Computed values

| Formula | Space group | Method | Result |
|---|---|---|---|
| Sr2Ir3PdGe4 | P-4m2 | r2SCAN | average volume per atom 19.0 Å3/atom |
| Cs$_{3}$Re$_{2}$OCl$_{10}$ | I4/mmm, tetragonal | r2SCAN+rVV10 | bulk/shear modulus ratio 2.10; longitudinal wave speed c$_{L}$ 2.72 km/s; transverse sound velocity 1.47 km/s; mean sound speed 1.64 km/s; T$_{Debye}$ 158 K; minimal lattice thermal conductivity (k$_{min}$) 0.33 W/m·K |